The recoil ejection of GeH2 from the surface of H-terminated Si<sub>0.5</sub>Ge<sub>0.5</sub>(100)-(2×1) (one H per dimer atom) after addition of 1.6 HCl per nm² (kick along the outward normal to the group GeH2 as a whole, which has 1 Ge-Ge and 1 Ge-Si bonds to the surface and whose Ge lies 1.82 Å below the highest atom, 1.22 nm² cell at 0 K) was studied in r2SCAN molecular dynamics (remark: not checked against measurements), where its outward kinetic energy left to the GeH2 once it has escaped (estimated after a recoil of 5.786 eV) equals 0.25 eV and its outward kinetic energy left to the GeH2 once it has escaped (estimated after a recoil of 6.419 eV) equals 1.02 eV.